Crystal	Symmetry	System	Theory	Remark	Result
restructured clean m-ZrO<sub>2</sub>(001) after adsorption of 0.9 HF molecules per nm²	-	1.07 nm² cell	r2SCAN+rVV10	-	mean Bader charge of added H bonded to 1 O 0.60 e; average H-O distance for added H with 1 bonded O neighbors 0.961 angstrom
gaseous Ga(NEt2)	-	name: (diethylamido)gallium	binary-encounter-Bethe (BEB) theory on G0W0 levels//ωB97X-D3(BJ)	not checked against measurements	10 eV total electron ionisation (EI) cross-section 0.711 Å²; 12 eV total electron ionisation (EI) cross-section 1.47 Å²; 15 eV total electron ionisation (EI) cross-section 3.33 Å²; 20 eV total electron ionisation (EI) cross-section 7.23 Å²; 30 eV total electron ionisation (EI) cross-section 12.7 Å²; 50 eV total electron ionisation (EI) cross-section 17.1 Å²
gaseous Pt(OH)(dmap)	-	name: (1-dimethylamino-2-propoxo)(hydroxo)platinum	ωB97M-V//ωB97X-D3(BJ)	not checked against measurements	vertical ionization energy 7.81 eV; adiabatic IP 7.23 eV; electron affinity (vertical) 0.19 eV; adiabatic electron affinity 1.11 eV
α-cristobalite SiO<sub>2</sub> (101) with silanol number α<sub>OH</sub> = 4.9 nm⁻² (single silanols)	-	Ga atom (in C2H7GaN; bonded to N and C, and to 2 O of the surface) of the adsorbed product of the step O-GaEt2* + NH3 → O-GaEt(NH2)* + C2H6 (earlier: GaEt3 binds at O-H and loses Et as C2H6), coverage 0.61 per nm²	r2SCAN+rVV10	the product may have lower forms	gallium–nitrogen bond length 1.90 angstrom; gallium–carbon bond length 1.95 angstrom; shortest Ga–O_surf bond distance 1.85 angstrom; largest Ga(adsorbate)–O(surface) bond distance 2.14 angstrom; height relative to the topmost heavy atom of the surface before adsorption 0.9 angstrom
amorphous In-Zn oxide (In:Zn = 1:2)	-	O atom (bonded to 1 In and 3 Zn; 3.28 Å from the defect) at interstitial H (charge -1; as a hydroxyl; nearest metals Zn at 2.4 Å, Zn at 2.4 Å, Zn at 2.4 Å, Zn at 2.4 Å and In at 2.5 Å)	HSE06 on r2SCAN geometries	such values missed their lab check; a learned potential made the glass; it may ionize in a larger cell; metals trap two of the electrons, and in HSE06 such forms are almost never as stable as charge +1; the sign means little, as η is near 1	¹⁷O NMR quadrupolar coupling parameter C_Q 2.51 MHz
α-Al<sub>2</sub>O<sub>3</sub>	-	C–Si defect pair (C<sub>Al</sub>–Si<sub>Al</sub>), charge +1, spin 1/2, about C3 symmetry, nucleus: Si with 6 O at 1.77 to 1.87 Å, part of the defect, 3.58 Å from the atom with the most spin	r2SCAN on HSE06 geometries	the isotropic part lacks core polarization	Fermi-contact hyperfine coupling a for silicon-29 -0.80 MHz; anisotropic ²⁹Si hyperfine constant b (A∥ = a + 2b) -0.26 MHz
MgZnO2 (Pmc21) with Zr on 6.25% of the Zn sites (1.3×10²¹ cm⁻³)	-	ordered alloy, periodic array of neutral dopants, at the undoped r2SCAN lattice, no spin-orbit coupling	HSE06 on r2SCAN geometries	not checked against measurements	ΔE<sub>VBM</sub> (doped minus undoped, host cores aligned) -0.073 eV; fraction of spectral weight preserved at the valence band edge 83 %; Zr character of the VBM 0.1 %
ZrCl<sub>4</sub> on β-Si<sub>3</sub>N<sub>4</sub>(0001) with 6.0 Cl and 6.0 NH per nm²	-	coverage 0.67 per nm², intact	r2SCAN+rVV10	not checked against measurements	ΔE<sub>ads</sub> (negative means binding) -0.34 eV
amorphous HfO<sub>2</sub> with 6.7×10¹⁴ F atoms/cm²	-	ligand transfer F* + Sn(acac)2 → acac* + SnF(acac), which hands acac to a top Hf atom (originally bonded to 5 F and 1 O), 1.19 nm² cell	HSE06-D3(BJ)//r2SCAN+rVV10	r2SCAN+rVV10 missed its lab check on barriers; a higher saddle may lie on the way; a lower path may exist; one patch of a glass that a learned potential made; the saddle may be that of another motion; the surface is metastable, as it has a lower form	activation energy from the adsorbed state 0.72 eV; relative energy of the transition state, with the separated reactants as zero -1.06 eV; E<sub>a</sub>,reverse relative to an intermediate 0.59 eV
wurtzite AlN	P63mc	Si on Al's site next to Zr on Al's site, charge 0, spin 1, about C1 symmetry, nucleus: Al with 4 N at 1.84 to 1.91 Å, 3.19 Å from the atom with the most spin	r2SCAN on HSE06 geometries	-	net spin within the atom's Voronoi cell 0.009 electrons
amorphous ternary oxide containing indium and gallium in a mole ratio of 1 to 5	-	Ga atom (bonded to 4 O; 3.29 Å from the defect) at an O vacancy holding one H (charge +1; as H on metal; the missing O was bonded to 1 In and 2 Ga; nearest metals Ga at 1.6 Å, Ga at 2.0 Å, In at 2.5 Å, Ga at 3.3 Å and Ga at 3.6 Å)	HSE06 on r2SCAN geometries	such values missed their lab check; a learned potential made the glass	⁷¹Ga quadrupole coupling constant (C_Q) -20.3 MHz
HCOOH(ads) → CHOH(ads) + O(ads) on Mo(110) at a CH<sub>2</sub>CHCHCH<sub>2</sub> precoverage of 1.8 nm⁻²	-	1.12 nm² cell	RPBE//rev-vdW-DF2	not checked against measurements; the layer has a lower arrangement that the search missed	ΔE<sub>rxn</sub> (species adsorbed separately) -1.29 eV
beta-Ga<sub>2</sub>O<sub>3</sub>	-	Li–vacancy defect pair (Li<sub>Ga</sub>–Va<sub>O</sub>), charge +1, spin 1/2, on the Ga site with 4 O at a mean 1.84 Å and the O site with 3 Ga at a mean 1.91 Å, about C1 symmetry, nucleus: Ga with 4 O at 1.83 to 1.86 Å, 3.34 Å from the atom with the most spin	r2SCAN on HSE06 geometries	-	⁶⁹Ga quadrupole coupling constant 16.9 MHz; net spin within the atom's Voronoi cell -0.002 electrons
CuAu-ordered AlAs<sub>2</sub>Ga	P-4m2	Co interstitial (Co<sub>i</sub>), an ordered alloy	HSE06	this charge state isn't settled	d<sub>NN</sub>(Co–Ga) at q = +1 2.55 angstrom
Mg_Ga near the interface of pseudomorphic Al<sub>0.25</sub>Ga<sub>0.75</sub>N on GaN(0001)	-	4.0 Å into the Al0.25Ga0.75N from interface 1, the Ga face, (0001), of GaN against Al0.25Ga0.75N	TASK	one site in one model; one charge is only metastable; the same calculation in HSE06 missed its lab check	thermodynamic charge-state transition energy (0/-1) from the valence band top of GaN -0.25 eV
GaN	-	Al–Cd defect pair (Al<sub>Ga</sub>–Cd<sub>Ga</sub>), charge 0, spin 1/2, about Cs symmetry, nucleus: N with 3 Ga at 1.94 to 1.95 Å and 1 Cd at 2.26 Å, with the most spin	HSE06	-	smallest-magnitude principal value of the ¹⁴N hyperfine tensor -6.63 MHz; nitrogen-14 hyperfine interaction tensor eigenvalue with the middle absolute value -6.66 MHz; largest-magnitude principal value of the ¹⁴N hyperfine tensor 76.7 MHz; core contribution to A<sub>iso</sub>(¹⁴N) -28.4 MHz
sinoite (N<sub>2</sub>OSi<sub>2</sub>)	-	F dopant on an O site (F<sub>O</sub>), net spin 1 μB at charge 0 and 0 μB at charge -1, in a metastable form at charge -1	HISS	one charge is never the lowest (negative U)	total mass-weighted distortion ΔQ (0/-1) 2.56 amu^½ Å; maximum atomic displacement between charge states 0 and -1 0.41 angstrom
freestanding (110)-oriented rutile SnO<sub>2</sub> (P42/mnm) film 6 cation layers thick	-	2×1 cell, bare, doped with 1 Zn for Sn and 1 O vacancy per 43 Å² cell, dopants in the outermost cation layer	PBEsol on r2SCAN+rVV10 geometries	the same calculation in r2SCAN+rVV10 missed its lab check	E<sub>seg</sub>, energy with the dopant at the segregated site minus that with it at the film center -1.633 eV per Zn
PdSi	Pnma	rearranged defect that replaces one Si with C	RPBE + defect scattering theory	not checked against measurements; less reliable, as a host atom has left its site	isotropic average of the dilute-limit defect resistivity per at.% 47.5 μΩ cm per at.%
LaNiO<sub>3</sub>(001)/Pca2_1-HfO<sub>2</sub>(001)/LaNiO<sub>3</sub>(001) heterostructure in short circuit with NiO<sub>2</sub> electrode termination at both interfaces	-	8 cation planes thick, cubic perovskite LaNiO3 strained to fit the film, abrupt single-domain model, polarization counted from cubic fluorite	PBEsol in Quantum ESPRESSO on r2SCAN+rVV10 geometries	the same calculation in HSE06 missed its lab check; the electrode is strained by up to 6.6%; an electrode reconstructed; sensitive to spin; a band edge is near the Fermi level in r2SCAN+rVV10, so carriers may spill into the film	electron SBH at the interface on the tail side of the polarization vector 4.24 eV; Schottky barrier for electrons Φ<sub>Bn</sub> (P toward the contact) 4.23 eV; p-type Schottky barrier with polarisation pointing away from the interface 0.15 eV; p-type SBH (polarization into the interface) 0.17 eV
anatase O<sub>2</sub>Ti	I4<sub>1</sub>/amd	Cu dopant on a Ti site (Cu<sub>Ti</sub>), net spin 2 μB at charge -1 and 1 μB at charge -2	r2SCAN + one-dimensional multiphonon theory with HSE06 coupling	the carrier changes its orbital on the way; from an extrapolated curve; other routes probably dominate; such values missed their lab check badly, and real capture can be far faster	direct MPE electron capture cross section at 300 K (initial charge -1) 1.2e-17 cm²
splitting of adsorbed SiH<sub>2</sub>N(C(CH<sub>3</sub>)(NCH<sub>3</sub>))(CH<sub>3</sub>) into surface-bound SiH<sub>2</sub> and N,N'-dimethylacetamidinate fragments on the CoSi<sub>2</sub>(110) face terminated by both cobalt and silicon	-	Me-amd: N,N'-dimethylacetamidinate	harmonic transition-state theory on rev-vdW-DF2	this method missed its lab check on barriers	log10 of the forward rate constant in s⁻¹ at 200 °C 8.5; log10 of the forward rate constant in s⁻¹ at 300 °C 9.4; log10 of the forward rate constant in s⁻¹ at 400 °C 10.0; base-10 logarithm of the per-site reverse rate constant in s⁻¹ at 300 °C and unit coverages 6.8
RuSi	Pm-3m	interstitial Ar (Ar<sub>i</sub>) diffusion, at rest Ar takes a site of Si and pushes that atom out	PBEsol on rescaled r2SCAN geometries	not checked against measurements; the small cell strains the interstitial, raising its energy; the small cell strains the saddle, raising its energy	migration energy for three-dimensional diffusion excluding zero-point energy 1.29 eV; 3D diffusion barrier with r2SCAN zero-point correction 1.27 eV
interstitial H in amorphous In-Si oxide (In:Si = 5:1)	-	Fermi level at the conduction band minimum, against ½H2	DD-PBE0	a learned potential made the glass; not checked against measurements	standard deviation of the formation energy over sites, charge state +1 0.29 eV; site-to-site spread (1σ) in the formation energy of the -1 state with only the hydride counted for the -1 state 0.23 eV
the reaction ScCl3* + Si* → ScCl2* + SiCl* on Sc/Si-terminated ScSi(010) (axes c < a < b)	-	-	rev-vdW-DF2	close to its periodic image, so may depend on the cell's size	transition-state Sc–Cl bond length for the bond being broken 4.10 angstrom; Cl–Si distance in the transition state, forming bond 2.54 angstrom; ν‡ (magnitude of the imaginary frequency, fixed slab) 68 cm^-1; net charge on the adsorbate at the saddle point (Bader partitioning) -1.26 e; zero-point energy contribution to the forward activation barrier -0.02 eV
Cu substituting for Si at the coincidence interface of tetragonal MoSi2(110) with N-terminated TiN(111)	-	one solute atom per 0.71 nm², matched at 4:9 surface cells, rotated by 0.1°, TiN strained by 0.9% and 0.6%	r2SCAN	not checked against measurements; an idealized interface, with no sites tried inside the TiN; the solute relaxes over 1 Å off that site	segregation energy at the most stable site, relative to a substitutional site in bulk MoSi<sub>2</sub> (negative = favorable segregation) -0.40 eV
aqueous cleavage of the Si-Si bond of SiH(OH)-SiH2 in the ring SiH(OH)(SiH2)5 (a cluster model of amorphous silicon) by HF	-	3 further explicit waters, etchant at 1 mol/L, associative path	r2SCAN-D4/SMD//B3LYP-D4	this method missed its lab check; the change with temperature is unreliable	per-bond log10 TST rate (rate in s⁻¹) for 1 M etchant at T = 80 °C -0.2
interstitial F near the interface of amorphous HfO2 on amorphous InGa3Zn2O8	-	5.4 Å into the amorphous InGa3Zn2O8 from interface 1, bonded to 1 Ga at charge +1, bonded to 2 Zn at charge -1, Fermi level at the VBM of amorphous InGa3Zn2O8, against F2 molecules	r2SCAN	one site in one model; includes a wider rearrangement of the stack; the defect moves or rebonds away from this site; not checked against measurements	formation energy of the defect with charge q = +1 -2.31 eV
MgO	Fm-3m	Sc on Mg's site next to a vacancy of Mg, charge +2, spin 3/2, about C2v symmetry, nucleus: O with 5 Mg at 2.09 to 2.20 Å, 2.97 Å from the atom with the most spin, mean of 2 alike	HSE06	-	p-projected spin magnetization within the atom's PAW sphere 0.452 electrons
amorphous mixed oxide of indium, gallium and zinc in the atomic proportions 1:3:2	-	O atom (neighbours Ga at 1.93 Å (which has 3 O), Ga at 1.97 Å (4 O), Zn at 2.10 Å (5 O), In at 2.27 Å (5 O); 2.87 Å from the defect) at an O vacancy (charge 0; the missing O was bonded to 2 Ga and 1 Zn; nearest metals Ga at 1.5 Å, Ga at 1.5 Å, Zn at 2.0 Å, Ga at 2.9 Å and Zn at 3.5 Å), 1 eV broadening, energy scale calibrated to ZnO's measured peak	r2SCAN with a full core hole	not checked against measurements; a learned potential made the glass	O K-edge σ<sub>abs</sub> at peak 1 of 3 0.94 Mb; σ<sub>abs</sub> at O K-edge peak 2 of 3 1.07 Mb; σ<sub>peak</sub> (O K-edge XAS, peak 3 of 3) 0.89 Mb
tantalum-doped R3m InGaZnO<sub>4</sub> with a dopant concentration of 1.4×10²¹ cm⁻³ (11.1% of the zinc sites)	-	crystal with Ga and Zn in separate layers, periodic array of neutral dopants, at the undoped r2SCAN lattice, site symmetry m, no spin-orbit coupling	TASK on r2SCAN geometries	not checked against measurements; another form is close in energy, and other methods may prefer it	mean energy of the lowest majority-spin Ta d level in the conduction band above the valence band edge 3.69 eV; minimum energy of the lowest spin-majority Ta d level in the CB, measured from the valence band maximum 3.67 eV; top of the lowest tantalum d level, majority spin, in the conduction band, above the valence band edge 3.70 eV; occupancy of the lowest majority-spin Ta d resonance in the conduction band 100 %; localisation on the Ta atom of the lowest majority-spin Ta d band in the conduction band 74 %
amorphous mixed oxide of indium, gallium and zinc in the atomic proportions 1:4:1	-	O atom (bonded to 1 In and 2 Ga; 3.34 Å from the defect) at interstitial H (charge -1; as H on metal; nearest metals Ga at 1.5 Å, Ga at 2.6 Å, Ga at 2.6 Å, In at 2.9 Å and Zn at 3.2 Å)	r2SCAN	not checked against measurements; a learned potential made the glass; usually not the lowest form at this charge; includes a lasting rearrangement of the glass; without the cell's charged background, about 0.2 eV higher per unit of positive charge; with the core hole its sign may differ	initial-state contribution to the O 1s binding energy shift from the average over O atoms in the defect-free film -0.27 eV; defect-induced initial-state shift in the O 1s binding energy of the same atom -0.05 eV